With r²SCAN, we obtain for In2Te3 (space group I41md) a strong-absorption onset (α = 10 μm⁻¹) of 2.466 eV, a power reflection coefficient at 589 nm of 26.90 %, a RI at 589 nm of 3.140, an absorption index k at 589 nm of 0.202, a RI at 193 nm of 1.421 and an absorption index k at 193 nm of 1.950.

With MS2, we obtain for TaNbTe (space group P4mm) a N(E) within ~0.2 eV of EF of 0.763 states/eV per atom.

With G0W0+BSE, we obtain for cinnabar-type HgSe (space group P3221) (+2.4% shear strain between [11-20] and [1-100]) a median energy of optical transitions of 3.986 eV.

Calculations on PbSi4 (space group Imm2) with PBEsol (remark: without LO-TO splitting) yield an ω_max(Γ) of 478 cm^-1.

With HSE06, we obtain for Lu3MnFeSb3O14 (space group R-3m) (remark: not the ground state) a maximum local spin moment of 4.572 μ_B.

With r²SCAN, we obtain for anticotunnite dimagnesium silicide (ε_[001] = -0.8%, uniaxial) a longest Si bond length in the first coordination shell of 3.065 Å and an average transverse strain of 0.169 %.

Calculations on CdZn4S2Se3 (space group R3m) (-1.2% biaxial strain in the (0001) plane) with PBEsol yield a directionally averaged hole effective mass (harmonic mean) of 0.261 m_0, a ΔE vs. the undeformed cell of 2.750 meV/atom and an average of the two in-plane principal stresses (tension taken as positive) of -1.553 GPa.

Calculations on AlMo3Nb3Ta (space group R3) (ε_biax = +1.5% in the (11-20) plane) with r²SCAN yield an average volume per atom of 17.1 Å³/atom.

With HSE06, we obtain for Mn2BaF6 (space group P-31m) (at the lattice parameters of PbMn2F6) a magnetic moment of 1.11 Bohr magnetons per atom.

With r²SCAN, we obtain for NbHf3CN3 (space group Amm2) (ε_biax = -0.5% in the (001) plane) a lattice parameter a of 3.183 Å, a b-axis length of 6.379 Å, a cell parameter along the c axis of 9.079 Å, a volumetric mass density of 12.30 g cm⁻³, an average nearest-neighbour interatomic distance of 2.228 Å and a minimum distance from C to its nearest neighbors of 2.199 Å.

Calculations on AgCo (space group R-3m) with MACE-MPA-0 (machine-learned potential) yield an average volume per atom of 14.6 Å³/atom.

Calculations on CrCoRbF6 (space group P312) with PBEsol yield a magnetic moment of 0.67 Bohr magnetons per atom.

With r²SCAN, we obtain for A15 PtTi3 a formation energy from the elements of -0.70 eV/atom.

Calculations on Ti2Sc2O7 (space group Fd-3m) with N12 yield a formation energy from the elements of -3.11 eV/atom.

With r²SCAN, we obtain for Ni3Rh2 (space group Immm) a N(E) within ~0.2 eV of EF of 1.031 states/eV per atom, an electron spin polarization in an energy window around EF of -61.27 % and a maximum local spin moment of 0.881 μ_B.

Calculations on MnCu2GeS4 (space group I-42m) (ε_biax = -1% in the (001) plane) with PBEsol yield an average volume per atom of 18.4 Å³/atom.